Computed values

## Cu(111) (clean surface), ordered monolayer of the alcohol C4H10O (R-OH → RO* + ½ H2, R = butyl), Γ = 3.64 molecules nm⁻², 1/cell
optB88-vdW on rev-vdW-DF2 geometries results
remark: not checked against measurements; noisy by about 0.05 eV
substrate workfunction (WF) before SAM deposition: 5.08 eV

## bare Mo(110), ordered monolayer of the carboxylic acid C19H38O2 (R-COOH → RCOO* + ½ H2, R = octadecyl), 4.77 molecules per nm², 1 per cell
optB88-vdW on rev-vdW-DF2 geometries results
remark: not checked against measurements; noisy by about 0.05 eV
substrate workfunction (WF) before SAM deposition: 4.85 eV

## bare W(110), ordered monolayer of the thiol C12H10S (R-SH → RS* + ½ H2, R = biphenyl-4-yl), 4.72 molecules per nm², 2 per cell
optB88-vdW on rev-vdW-DF2 geometries results
remark: not checked against measurements; noisy by about 0.05 eV
substrate workfunction (WF) before SAM deposition: 5.06 eV

## Au(111) (clean surface), ordered monolayer of the phosphonic acid C8H19O3P (R-PO(OH)2 → RPO3H* + ½ H2, R = octyl), Γ = 3.92 molecules nm⁻², 2/cell
optB88-vdW on rev-vdW-DF2 geometries results
remark: not checked against measurements; noisy by about 0.05 eV; without the herringbone reconstruction
substrate workfunction (WF) before SAM deposition: 5.51 eV